Computed values

[r²SCAN+rVV10] film of TaC (100) on Si2CN4 (100): shortest interatomic distance across the interface = 1.88 Å, interface dipole barrier = -1.00 eV
[r²SCAN with HSE06 band edges] TiNi2Ga/SiGe (110) Schottky contact (remark: this method failed its lab check): Schottky barrier Φ_n = 0.35 eV, Schottky barrier Φ_p = 0.68 eV
[r²SCAN with hybrid band edges] amorphous La0.6Al0.4O0.91N0.39/4H-SiC heterojunction (remark: a learned potential made the glass; this method failed a lab check: barrier for electrons): conduction band offset of the insulator with respect to the semiconductor = 0.247 eV
[r²SCAN with HSE06 band edges] ScNi on GaN(000-1) (remark: this method failed its lab check): Schottky barrier Φ_n = 0.24 eV, Schottky barrier Φ_p = 2.91 eV
[r²SCAN+rVV10] film of Co2MnSn (111) on Ac2O3 (0001) (remark: this method failed a lab check: work of separation): ideal work of separation = 2.31 J/m2
[r²SCAN+rVV10] film of Cs2SnCl6 (100) on WO3 (001): ideal work of separation = 0.14 J/m2, shortest interatomic distance across the interface = 3.08 Å, interface dipole barrier = -0.66 eV
[r²SCAN+rVV10 with HSE06 band edges] FeNi3 (100) deposited on SrO (100) (remark: this method failed a lab check: a barrier's change between two metals on one substrate): Schottky barrier Φ_n = 0.96 eV, Schottky barrier Φ_p = 3.81 eV
[r²SCAN+rVV10 with HSE06 band edges] ZrW2 (110) deposited on c-BN (110) (remark: this method failed a lab check: a barrier's change between two metals on one substrate): Schottky barrier Φ_n = 3.03 eV, Schottky barrier Φ_p = 2.76 eV